tetragonal GaNbO4 in No. 82; PBEsol (remark: doubtful); effective mass of electrons: 0.89 m_e
cubic Mg3PBr3 in No. 221; LDA; effective mass of electrons: 0.27 m_e
Cs2SnClBr5 in I4mm; PBEsol; effective mass of electrons: 0.37 m_e
rhombohedral CdHg4Zn3S8 in No. 160; HSE06; effective mass of electrons: 0.12 m_e
SrCaMgN6C6O6 in R3; vdW-DF2 (remark: doubtful); effective mass of electrons: 2.02 m_e
orthorhombic LiInS2 in No. 31; rev-vdW-DF2; effective mass of electrons: 0.25 m_e
Ca2SeH2 in P-3m1; r2SCAN; effective mass of electrons: 0.58 m_e
orthorhombic Mg2ZrO4 in No. 74; r2SCAN; effective mass of electrons: 1.21 m_e
monoclinic Tl4AgBr3I2 in No. 12; rev-vdW-DF2; effective mass of electrons: 0.45 m_e
monoclinic Sc2Se2O6ClF in No. 6; PBEsol; effective mass of electrons: 2.04 m_e
tetragonal Ca4AsSe2Cl in No. 139; r2SCAN (remark: doubtful); effective mass of electrons: 0.42 m_e
orthorhombic BiInS3 in No. 36; SCAN+rVV10; effective mass of electrons: 0.58 m_e
FrBa2F5 in I4/mmm; r2SCAN; effective mass of electrons: 0.46 m_e
monoclinic Hf2ZrS2Se4 in No. 12; HSE06+D3(BJ) (remark: doubtful); effective mass of electrons: 0.48 m_e
cubic CsLuRuH6 in No. 216; LDA; effective mass of electrons: 1.30 m_e
monoclinic CdAlSiN3 in No. 4; HSEsol; effective mass of electrons: 0.36 m_e
tetragonal Mg2GeS4 in No. 121; HSE06; effective mass of electrons: 0.74 m_e
orthorhombic Sr2ZnO3 in No. 71; PBEsol (remark: doubtful); effective mass of electrons: 0.39 m_e
cubic Ba2ZrPtO6 in No. 225; PBEsol (remark: doubtful); effective mass of electrons: 0.42 m_e
rhombohedral MnPtH6 in No. 148; PBEsol (remark: doubtful: the gap is so narrow that the bands may be inverted); effective mass of electrons: 0.81 m_e
triclinic Y2Cu2Sn2Se5S in No. 1; r2SCAN (remark: doubtful: this method may have relaxed the cell to another structure than the given one); effective mass of electrons: 0.54 m_e
BeCdSe2 in Pna21; r2SCAN+D3(BJ); effective mass of electrons: 0.19 m_e
monoclinic P2S in No. 11; BEEF-vdW; effective mass of electrons: 0.34 m_e
monoclinic Na3TaSeS3 in No. 8; HISS; effective mass of electrons: 0.99 m_e